According to r²SCAN, GaIn₂As₃ [P3m1] has a volume per atom of 26.6 A^3/atom.